RuNiMnSi [F-43m] | r²SCAN | free-carrier plasma frequency 4.72 eV | vF,rms 5.92 ×10⁵ m/s | product of resistivity and mean free path 15.0 ×10⁻¹⁶ Ω m² | degree of transport spin polarisation 96 %
Ni11Sc3Ge4 [P6_3/mmc] | r²SCAN | free-carrier plasma frequency 1.98 eV | vF,rms 1.54 ×10⁵ m/s | product of resistivity and mean free path 21.4 ×10⁻¹⁶ Ω m² | ħω_p,min 1.82 eV | Drude plasma energy (maximum over directions) 2.25 eV | best-axis ρλ 17.1 ×10⁻¹⁶ Ω m²